Simulation summary

| Formula | Space group | Method | Mean atomic volume [A^3/atom] |
|---|---|---|---|
| rhombohedral InTi$_{2}$S | R3m | BLYP | 18.9 |
| rhombohedral InZnPtBa | R3m | PET-OMAD-S (machine-learned potential) | 25.7 |
| rhombohedral AuCa$_{2}$As | R3m | DFT-PBEsol | 27.1 |
| ZrTa3Nb4 | P4/mmm | DFT (r2SCAN) | 18.5 |